Calculated properties

With rev-vdW-DF2//r2SCAN+rVV10, we obtain for the removal of one surface atom as InF3(g) on initially bare bixbyite In2O3(111), after adsorbing 3.4 HF per nm² (1.78 nm² cell) (remark: not checked against measurements; a rebuilt layer, which a real surface needn't reach; an upper bound) an energy cost of removal at the easiest site found, with any ligands abstracted from the surface of 4.74 eV.
Calculations on the (10-10) facet of boron nitride (space group P6_3/mmc) (layered hexagonal structure, 17.3 Å slab, relaxed in the 1×1 cell, cut between atomic planes 1.44 Å apart, with B and N outermost on both sides, for the N atom 0.48 Å below the outermost atom) with r2SCAN+rVV10 yield an out-of-plane displacement Δz from the bulk site (positive outward) of -0.05 Å, a magnitude of the lateral shift from the unrelaxed bulk position of 0.25 Å, a QTAIM atomic charge of -2.28 e and a minimum N-B distance of 1.452 Å.
With r2SCAN+rVV10, we obtain for a parallel bilayer of PtS2 on H-MoTe2 with its upper layer shifted 5/12 of the cell's long diagonal from AbA AbC stacking (sites lettered from the bottom, anions in capitals, strained to a common lattice, AbA BcA is at 1/3) (remark: not checked against measurements) an energy difference ΔE with respect to the AbA BcA stacking order of 15.83 meV per unit cell, a vdW gap d_vdW (atomic plane to atomic plane) of 3.249 Å and an electrostatic potential difference (vacuum above minus vacuum below) of -331.6 mV.
With HSE06 on r2SCAN geometries, we obtain for an O atom (bonded to 1 In, 1 Ga and 1 Zn; 3.00 Å from the defect) at an O vacancy holding one H (charge +1; as H on metal; the missing O was bonded to 1 Ga and 2 Zn; nearest metals Zn at 1.7 Å, Zn at 1.8 Å, Ga at 2.6 Å, Zn at 3.1 Å and Ga at 3.2 Å) in In-Ga-Zn oxide (amorphous, 1:1:2 metal atomic ratio) (remark: such values missed their lab check; a learned potential made the glass) a C_Q (e²qQ/h) of ¹⁷O of 5.02 MHz.
With HSEsol, we obtain for Mg on Sn's site in rutile SnO2 (space group P42/mnm) (in its lowest form at each charge) (remark: not checked against measurements) a lowest eigenvalue of the elastic dipole tensor in charge state -2, with the Fermi level at the VBM (positive for lattice expansion) of 0.4 eV, a middle eigenvalue of the elastic dipole tensor, charge state -2, EF at the valence band maximum (positive for lattice expansion) of 0.5 eV and a largest principal value of the elastic dipole tensor in charge state -2 with the Fermi level at the VBM (positive for lattice expansion) of 5.0 eV.
Calculations on the initially bare monoclinic ZrO2 (-111) surface at a HBr coverage of 5.3 nm⁻² (surface area of 1.33 nm² per cell) with r2SCAN+rVV10 (remark: a rebuilt layer, which a real surface needn't reach) yield a Q_Bader (mean) of added H bound to 1 O of 0.62 e and an average H–O distance for added H with 1 bonded O neighbours of 0.981 Å.
With transition-state theory on r2SCAN+rVV10, we obtain for the reaction PH3 → PH2* + H* (with the H going to the surface's O, opening one of the surface's Si-O bonds) on a-SiO2 slab with 4.1 surface OH per nm² (1.45 nm² supercell, gas pressure 10 Pa) (remark: this method missed its lab check on sticking probabilities; one patch of a glass that a learned potential made; the product can fall back, so it assumes a further step that takes 1 s; the slab has a lower form) a log10 of the site-normalised net rate (s⁻¹) at 150 °C, parallel reactions not considered of -21.7, a log10 of the site-normalised net rate (s⁻¹) at 250 °C, parallel reactions not considered of -18.7, a log10 of the site-normalised net rate (s⁻¹) at 350 °C, parallel reactions not considered of -17.5 and a log10 of the site-normalised net rate (s⁻¹) at 450 °C, parallel reactions not considered of -16.5.
With rev-vdW-DF2, we obtain for the reaction CH2C(O)CHC(CH2)O* → CH2C(O)CHC(CH)O* + H* on Rh(111) precovered with 6.0 CO per nm² (1.01 nm² cell) (remark: not checked against measurements) an energy of reaction with all species adsorbed separately of 0.62 eV.
With r2SCAN on r2SCAN+rVV10 geometries, we obtain for the reaction Al-O + H2O → Al-OH + H-O of one molecule with one Al-O bond in amorphous MgAl2O4 (at one 1.84 Å bond picked for a low transition state, with the attacked Al bonded to 5 O, and the leaving O to 2 Al and 1 Mg at angles of 94° and 141° to the bond) (remark: not checked against measurements; a learned potential made the glass; other bonds change too; the search is unsure in glasses with a metal) an energy of the unreacted molecule adjacent to the bond vs. the isolated molecule and guest-free glass of -0.44 eV.
Calculations on the gas-phase ligand exchange TiF4 + AlH(CH3)2 → TiHF3 + Al(CH3)2F with collision-limit rate theory on CCSD(T)//ωB97X-D3(BJ) (remark: not checked against measurements; no saddle was found, and the real rate may be far lower) yield an upper bound on log10(k∞/cm³ molecule⁻¹ s⁻¹) at 100 °C of -9.5, an upper bound on log10(k∞/cm³ molecule⁻¹ s⁻¹) at 200 °C of -9.4, an upper bound on log10(k∞/cm³ molecule⁻¹ s⁻¹) at 300 °C of -9.4 and an upper bound on log10(k∞/cm³ molecule⁻¹ s⁻¹) at 400 °C of -9.4.
Calculations on H2 adsorbed on W(110) with rev-vdW-DF2 yield a closest H(ads)–W(surf) contact of 1.89 Å and a r(H–H) within the adsorbate of 0.89 Å.
With r2SCAN on r2SCAN+rVV10 geometries, we obtain for an N atom (bonded to 2 N, and to Hf of the surface) of intact adsorbed benzotriazole on amorphous HfO2 surface with OH at an areal density of 6.7 nm⁻² (surface concentration Γ = 0.84 nm⁻²) (remark: one small patch, and a learned potential made the glass; less sure, as electrons probably drifted into a level that the hole pulls down) a Bader charge on core-ionised N, counting the hole's positive charge of -0.41 e and a Bader electrons gained by the adsorbate upon core-hole creation (overestimates the charge transfer) of 0.18.
With r2SCAN + one-dimensional multiphonon theory with HSE06 coupling, we obtain for an interstitial boron atom in zinc-blende SiGe (atomically ordered alloy, net magnetization 1 μB/cell (q = 0), 0 μB/cell (q = -1), metastable structure at q = 0) (remark: one charge is never the lowest (negative U); from an extrapolated curve; such values missed their lab check badly, and real capture can be far faster) a direct nonradiative multiphonon electron capture cross section at T = 300 K, initial charge state 0 of 8.5e-15 cm².
With DFT (r2SCAN), we obtain for an In atom (bonded to 5 O and 1 H; to 6 O without the defect; 1.98 Å from the defect) at an O vacancy holding two H (charge 0; as two H on metals; the missing O was bonded to 1 In and 2 Ga; nearest metals Ga at 1.8 Å, In at 2.2 Å, Ga at 2.5 Å, Ga at 2.9 Å and Ga at 3.5 Å) in amorphous oxide of In and Ga in the atomic ratio 3:1 (remark: such values missed their lab check, which had only other elements; a learned potential made the glass) an indium-115 quadrupolar coupling C_Q of 114 MHz and an electric field gradient asymmetry parameter of 0.39.
With r2SCAN+rVV10, we obtain for the reaction Al-N + HCl → Al-Cl + H-N of one molecule with one Al-N bond in non-crystalline AlN (at one 1.86 Å bond picked for a low transition state and for a low product, with the attacked Al bonded to 4 N, and the leaving N to 4 Al at angles of 86°, 107° and 162° to the bond) (remark: a learned potential made the glass; other bonds change too; the molecule falls apart with no barrier; the attacked bond doesn't fully break) a zero-point energy correction to the reaction energy (relative to the free gas and the empty glass) of 0.15 eV.
Calculations on the reaction Ga* + F* + HCl(g) → GaCl* + HF(g) at the added Ga atom (originally bonded to 6 F) on GaF3(01-12) with one added GaF3 unit (2.01 nm² cell) with HSE06-D3(BJ)//r2SCAN+rVV10 (remark: not checked against measurements) yield a ligand-uptake reaction energy of -0.41 eV.